* CuAgSb₂O₄ [P1, #1]: B1WC theoretical smallest direct gap 2.573 eV
* NaCu₂VS₄ [P4̄2m, #111]: PBE0 theoretical smallest direct gap 2.954 eV
* Cs3AgH4 [Imm2]: HSE06 theoretical smallest direct gap 3.173 eV
* ordered KCd₀.₅Zn₀.₅F₃ [Fm3̄m, #225]: HSE06 theoretical smallest direct gap 5.493 eV
* PbBi₂Te₂Se₂ [P2/m, #10], +1.5% uniaxial strain parallel to [100]: r2SCAN+rVV10 theoretical smallest direct gap 0.597 eV
* Pb₂TiSnO₆ [Pmm2, #25], same cell size and shape as Ba₂TiSnO₆: LAK theoretical smallest direct gap 2.997 eV
* MgLa₂ZrO₆ [R3̄, #148]: M06-HF theoretical smallest direct gap 13.31 eV, median energy of the optical transitions 17.97 eV
* C₃H₁₂AlN [R3m, #160]: HSE06+D3 theoretical smallest direct gap 6.819 eV
* mercurous iodide [I4/mmm, #139], -3% biaxial strain in (001), no Poisson relaxation: DD-r2SCANH theoretical smallest direct gap 2.653 eV
* C12H4F4Cl2Se2 [P-1]: DSH theoretical smallest direct gap 4.023 eV
* ordered PbCdS₀.₅Se₁.₅ [Cm, #8], external pressure of 4.5 GPa: sX-LDA theoretical smallest direct gap 1.109 eV
* Cd2ScBiO6 [R3]: HSE06 theoretical smallest direct gap 2.710 eV
* Sc₂BiSbTe₆ [Cm, #8]: LDA theoretical smallest direct gap 0.617 eV
* BiSF [P6₃mc, #186], same cell size and shape as BiSeF: GLLB-SC theoretical smallest direct gap 3.312 eV
* Ga4B3As7 [R3m], +2% biaxial strain in the (0001) plane: PBEsol (remark: doubtful: the gap is so narrow that the bands may be crossed or inverted) theoretical smallest direct gap 0.078 eV
* In5Ga3N8 [C222]: HSE06 theoretical smallest direct gap 1.321 eV, median energy of the optical transitions 6.604 eV